ScTa2Al4 (I4/mmm), Hf substituting for Sc, 1 in 4 / r2SCAN meta-GGA / ΔE_sub 0.21 eV
In4GaAlN6 (R3), neutral N vacancy (next to 1 Ga and 3 In), 24-atom cell, from the pure elements / DFT (PBEsol) / defect formation energy 1.61 eV
elpasolite-type K2LiFeF6 (Fm-3m) / DFT (PBEsol) / maximum site-projected spin moment 4.029 Bohr magnetons
Cs2FeF6 (P-3m1), (11-20) surface, 6.1 Å film / r2SCAN meta-GGA / E_vac − E_CBM 5.07 eV